With DFT-LDA, we obtain for a chlorine dopant on a sulfur site (ClS) (site 4 of 4) in orthorhombic lead tin sulfide Pb₆SnS₇ (No. 71) (1 in every 14 substituted) (remark: doubtful) an energy of substitution of -0.24 eV.